First-principles data

r2SCAN+rVV10 gives lutetium-doped wurtzite AlN (25% of cation sites) (unstressed, disorder represented by a single Al<sub>36</sub>Lu<sub>12</sub>N<sub>48</sub> quasirandom cell) an average Born effective charge of Al perpendicular to the c axis of 2.61 e, a mean Z*<sub>∥</sub>(Al), parallel to c of 2.72 e, an average Born effective charge of Lu perpendicular to the c axis of 2.85 e, a mean Z*<sub>∥</sub>(Lu), parallel to c of 3.17 e, an average Born effective charge of N perpendicular to the c axis of -2.67 e and a mean Z*<sub>∥</sub>(N), parallel to c of -2.83 e.

r2SCAN+rVV10 predicts that erbium-doped wurtzite AlN (8.33% of cation sites) (unstressed, disorder represented by a single Al<sub>44</sub>Er<sub>4</sub>N<sub>48</sub> quasirandom cell) has an average Born effective charge of Al perpendicular to the c axis of 2.56 e, a mean Z*<sub>∥</sub>(Al), parallel to c of 2.71 e, an average Born effective charge of Er perpendicular to the c axis of 2.99 e, a mean Z*<sub>∥</sub>(Er), parallel to c of 3.22 e, an average Born effective charge of N perpendicular to the c axis of -2.59 e and a mean Z*<sub>∥</sub>(N), parallel to c of -2.75 e.

r2SCAN+rVV10 predicts that polar orthorhombic (Pca21) Hf0.5Zr0.5O2 with Al on 6.25% of the cation sites and compensating vacancies on 1.56% of the O sites ((001) film at -2% biaxial strain, one quasi-random Hf15Zr15Al2O63 cell) has a Z*(Al), mean of 3.38 e, a Z*(Hf), mean of 5.20 e, a Z*(Zr), mean of 5.29 e and a Z*(O), mean of -2.60 e.

r2SCAN+rVV10 gives Al,Ga-codoped t-Hf<sub>0.5</sub>Zr<sub>0.5</sub>O<sub>2</sub> (P42/nmc) with 3.12% Al and 3.12% Ga on the cation sublattice and 1.56% of O sites vacant for charge compensation (unstressed, disorder represented by a single Hf<sub>15</sub>Zr<sub>15</sub>AlGaO<sub>63</sub> quasirandom cell) (remark: the tetragonal cell is distorted, and is tetragonal only on average; the cell is held, and may deform if free; the atoms moved further after the cell was relaxed, which leaves some stress) a Z*(Al), mean of 3.24 e, a Z*(Hf), mean of 5.21 e, a Z*(Zr), mean of 5.34 e, a Z*(Ga), mean of 3.30 e and a Z*(O), mean of -2.61 e.

r2SCAN+rVV10 gives wurtzite AlN with Ca on 16.7% of the cation sites and Si on 16.7% of the cation sites ((0001) film at 0% biaxial strain, one quasi-random Al32Ca8Si8N48 cell) an average Born effective charge of Al perpendicular to the c axis of 2.59 e, a mean Z*<sub>∥</sub>(Al), parallel to c of 2.70 e, an average Born effective charge of Ca perpendicular to the c axis of 2.19 e, a mean Z*<sub>∥</sub>(Ca), parallel to c of 2.21 e, an average Born effective charge of Si perpendicular to the c axis of 3.10 e and a mean Z*<sub>∥</sub>(Si), parallel to c of 3.16 e.

r2SCAN+rVV10 gives scandium-doped wurtzite AlN (16.7% of cation sites) ((0001) epitaxial film, -3% biaxial strain, alloy modeled by one Al<sub>40</sub>Sc<sub>8</sub>N<sub>48</sub> SQS) an average Born effective charge of Al perpendicular to the c axis of 2.57 e, a mean Z*<sub>∥</sub>(Al), parallel to c of 2.69 e, an average Born effective charge of Sc perpendicular to the c axis of 3.03 e, a mean Z*<sub>∥</sub>(Sc), parallel to c of 3.15 e, an average Born effective charge of N perpendicular to the c axis of -2.64 e and a mean Z*<sub>∥</sub>(N), parallel to c of -2.76 e.

r2SCAN+rVV10 predicts that wurtzite Al0.67Sc0.33N with La on 16.7% of the cation sites ((0001) film at +2% biaxial strain, one quasi-random Al24Sc16La8N48 cell) has an average Born effective charge of Al perpendicular to the c axis of 2.69 e, a mean Z*<sub>∥</sub>(Al), parallel to c of 2.72 e, an average Born effective charge of Sc perpendicular to the c axis of 3.05 e, a mean Z*<sub>∥</sub>(Sc), parallel to c of 3.44 e, an average Born effective charge of La perpendicular to the c axis of 3.88 e and a mean Z*<sub>∥</sub>(La), parallel to c of 3.88 e.

r2SCAN+rVV10 predicts that ZrO<sub>2</sub>:Al (Pca2₁, 6.25% cation-site substitution, 1.56% of O sites vacant for charge balance) ((001) epitaxial film, 0% biaxial strain, alloy modeled by one Zr<sub>30</sub>Al<sub>2</sub>O<sub>63</sub> SQS) has a Z*(Al), mean of 3.37 e, a Z*(Zr), mean of 5.33 e and a Z*(O), mean of -2.64 e.